Simulation summary

Crystal; Symmetry; Functional; E_form [eV/atom]
AlSi; F-43m; r2SCAN meta-GGA; 0.45
K₄O₄C; C2/m; r2SCAN meta-GGA; -1.64
BeNi₂As; Pmmn; DFT (PBE); -0.17
AsF₅; P6₃/mmc; r2SCAN+D4; -2.23
Ni₂Mg₄GeO₈; I4/mmm; r2SCAN+U; -2.38
Mn₄CsAs₃; P4/mmm; DFT (PBE); -0.23
NbNi₂Se₃; P2₁/m; r2SCAN+rVV10; -0.63
Li2Mg4GeAs2; P-3m1; r2SCAN meta-GGA; -0.70
YLiS₂; Pnma; r2SCAN meta-GGA; -2.11
Rh₂NaAs₂; I4/mmm; r2SCAN meta-GGA; -0.62
Fe₄Li₅As₄; P4mm; r2SCAN meta-GGA; -0.41
TiZnBi₂O₆; I4mm; r2SCAN+rVV10; -2.00